First-principles data

orthorhombic antimony(III) phosphate (SbPO₄) [Cmcm, no. 63]
functional: HSE06
remark: doubtful: the result may have an error that comes from the set-up or the analysis
mean distance from the Sb site to its 8 nearest neighbours: 2.485 Å